At the HSE06 ΔSCF on r²SCAN+rVV10 geometries level, a surface Hf atom (bonded to 4 F and 4 O; 2.3 Å below the adsorbate-free surface's top heavy atom) beside intact adsorbed BF3 on fluorinated monoclinic HfO<sub>2</sub>(-111) surface (18.3 F/nm²) (0.76 nm⁻² coverage) (remark: its lab check passed, but had no case like this; the surface is metastable, as it has a lower form; a bond of the surface opens; less sure for a transition metal in a compound) shows a core-level Hf 4f7/2 binding-energy shift (relative to the substrate's own line) of 1.37 eV.